With RPBE//rev-vdW-DF2, we obtain for COH* dissociation into OH* and C* on the Al/Ru-terminated RuAl(110) surface an activation energy from the adsorbed reactant of 0.99 eV.

Calculations on an O atom (bonded to 2 In and 1 Ga at 1.86 to 2.24 Å) in amorphous In-Ga mixed oxide with a molar In-to-Ga ratio of 3:1 (defect-free, quenched sample 5) with LAK on r²SCAN geometries (remark: such values missed their lab check; a learned potential made the glass; the sign means little, as η is near 1) yield an oxygen-17 quadrupolar coupling C_Q of -4.02 MHz.

With HSE06 on r²SCAN geometries, we obtain for Si-site Hf impurity at the 90-degree Shockley partial dislocation in cubic silicon in Fd-3m (Burgers vector 1/6⟨112⟩, line along ⟨110⟩, glide plane (111), core structure: glide set, with the single-period reconstruction, one defect per 15.4 Å of line) (remark: the same calculation in r2SCAN missed its lab check) a binding energy to the dislocation in charge state 0 (positive = attractive) of 1.79 eV.

Calculations on a single Ir adatom at an A step (with a square microfacet) of Ag(111) with transition-state theory on r²SCAN+rVV10 (remark: this method missed its lab check on barriers; the adatom is metastable, as it's lower once it enters or rearranges the surface; the prefactor is assumed, and may be tenfold off; only a scale, as the barrier is under 3 kT) yield a single-path rate of adatom descent at the step via atomic exchange at 25 °C of 3.5e+11 s⁻¹, a single-path rate of adatom descent at the step via atomic exchange at 100 °C of 4.6e+11 s⁻¹, a single-path rate of adatom descent at the step via atomic exchange at 250 °C of 6.3e+11 s⁻¹ and a single-path rate of adatom descent at the step via atomic exchange at 400 °C of 7.5e+11 s⁻¹.

With r2SCAN meta-GGA, we obtain for interstitial Cl in Si2CN4 in Aea2 (remark: this charge state isn't settled) a Bader charge of the Cl atom in charge state -3 of -0.42 e.

Calculations on the Cu_Ga defect in cubic gallium(III) phosphide (charge 0, spin 1, about C3v symmetry, nucleus: Cu with 4 P at 2.27 to 2.32 Å, part of the defect and with the most spin) with DD-PBE0 on HSE06 geometries (remark: transition-metal guests' couplings missed their lab check; sensitive to the k-mesh; much of the isotropic part may be the PAW potential's error; rough, as it's sensitive to the k-mesh; the orbital term is left out, and may be large) yield an isotropic hyperfine coupling constant a_iso for ⁶³Cu of -72.4 MHz.

Calculations on the gas-phase reaction RhH(CO)4 + CH3SH → Rh(CH3S)(CO)4 + H2 with r²SCAN-D4//ωB97X-D3(BJ) (remark: the same calculation in ωB97M-V missed its lab check on transition metals' reaction enthalpies) yield an enthalpy of reaction at 298 K of 9.5 kJ mol⁻¹.

Calculations on H interstitial near the Si(001) interface with HfSiO4 (0.2 Å into the amorphous HfSiO4 from interface 1, the upper (001) face of Si against HfSiO4, bonded to 1 Hf + 1 Si at charge +1, bonded to 1 Si at charge -1) with TASK (remark: one site in one model; a metastable level in HSE06; its rebonding leaves an atom further out short of a bond; the same calculation in HSE06 missed its lab check) yield a thermodynamic transition level ε(0/-1) relative to the Si valence band maximum of 0.19 eV.

Calculations on the reaction Mo(cyclo[CCHCHCHCHCH])(C6H6)* → Mo(C6H6)* + cyclo[CCHCHCHCHCH]* on Mo/N-terminated β-Mo2N(001) with harmonic transition-state theory on r²SCAN+rVV10//rev-vdW-DF2 (remark: the same calculation in rev-vdW-DF2 missed its lab check on barriers; an adsorbate's ring lies on the surface, and has nearly left its metal; a much lower path may exist) yield a base-10 logarithm of the forward reaction rate constant in s⁻¹ at 200 °C of -8.3, a base-10 logarithm of the forward reaction rate constant in s⁻¹ at 300 °C of -4.6 and a base-10 logarithm of the forward reaction rate constant in s⁻¹ at 400 °C of -2.0.

Calculations on an In atom (neighbours O at 2.17, 2.18, 2.20 and 2.30 Å; nearest metal Zn at 3.07 Å; 5.39 Å from the defect) with the most spin in its sphere at an O vacancy (charge +1; the missing O was bonded to 1 In, 1 Ga and 2 Zn; nearest metals Ga at 2.0 Å, In at 2.1 Å, Zn at 2.7 Å, Zn at 2.8 Å and In at 3.3 Å) in a-InGaZnO4 at a low density of 4.75 g/cm³ with LAK on r²SCAN geometries (remark: a learned potential made the glass; this form is never the stable one in HSE06) yield a s-orbital spin population in the atom's PAW sphere of 0.119 electrons, a p-electron spin moment of the atom within its PAW sphere of 0.047 electrons and a l = 2 spin population in the atom's PAW augmentation sphere of 0.005 electrons.

With RPBE//rev-vdW-DF2, we obtain for the loss of one F atom from adsorbed MoF6 to the Mo(321) surface, leaving MoF5* and F*, at a CO precoverage of 7.2 per nm² (1.11 nm² cell) (remark: the layer rearranges into a higher form than its reference, and a lower one may exist; an adsorbed state may be short-lived) an activation energy from the adsorbed reactant of 0.62 eV.

With ωB97M-V//ωB97X-D3(BJ), we obtain for the gas-phase dissociative electron attachment e⁻ + CoH(iPr-amd) → Co(iPr-amd)⁻ + H (iPr-amd: N,N'-diisopropylacetamidinato) (remark: not checked against measurements; a ground state's spin is unsure) a thermochemical onset at 0 K of 2.69 eV.

Calculations on the ligand transfer F* + Al(C2H5)3 → C2H5* + AlF(C2H5)2, which hands C2H5 to a top Hf atom (originally bonded to 5 F and 3 O) on F-covered monoclinic HfO2(-111), 18.3 F atoms/nm² (1.31 nm² cell) with rev-vdW-DF2//r²SCAN+rVV10 (remark: not checked against measurements; the starting site has a lower form; the surface is metastable, as it has a lower form) yield a ΔE_min of the bound states found relative to the separated reactants of -1.63 eV and an energy change from the most tightly bound state found to the separated products of 1.78 eV.

With r²SCAN molecular dynamics, we obtain for one impact of a neutral 25 eV Ar atom on β-Si3N4(0001) with 6.0 OH and 6.0 NH per nm² (incident along the normal, on a line that passes 1.51 Å from H 1.1 Å above the top and 0.44 Å from H 0.5 Å above the top, slab at 0 K) (remark: not checked against measurements; one trajectory, not a mean) a number of target bonds broken and not re-formed of 0.00.

With DD-PBE0 on HSE06 geometries, we obtain for the (C_N + Mg_Al) complex in wurtzite aluminum nitride (charge -1, spin 1/2, about C3v symmetry, nucleus: Al with 4 N at 1.90 to 1.93 Å, 2.82 Å from the atom with the most spin) a ²⁷Al nuclear quadrupole coupling constant (NQCC) of 4.03 MHz and a N↑ − N↓ in the atom's Voronoi cell of 0.005 electrons.

With HSE06 on r²SCAN geometries, we obtain for a Ga atom (bonded to 4 O; 3.21 Å from the defect) at an O vacancy holding two H (charge +2; as one H on metal and a hydroxyl; the missing O was bonded to 2 Ga and 1 Zn; nearest metals Ga at 1.7 Å, Ga at 1.9 Å, Zn at 2.3 Å, Zn at 2.7 Å and Ga at 3.4 Å) in amorphous Ga-Zn mixed oxide with a molar Ga-to-Zn ratio of 1:1 (remark: such values missed their lab check; a learned potential made the glass) a ⁷¹Ga QCC (C_Q) of 10.7 MHz.